According to r2SCAN meta-GGA, an O vacancy near the interface of amorphous HfO2 on amorphous In2O3 (1.7 Å into the amorphous HfO2 from interface 2, at a site bonded to 3 Hf + 1 In) (remark: one site in one model; shallow levels aren't counted; a nearby site is lower; a lower state of another sort isn't counted; a lower structure may be missing) has a q for E_VBM ≤ E_F ≤ E_CBM in a-In₂O₃ of 2 e.